First-principles data

1. SrRu2BGe2 (space group No. 123), Ba_Sr, 1 in 4: r2SCAN DOS near EF (about ±0.4 eV) 0.376 states/eV per atom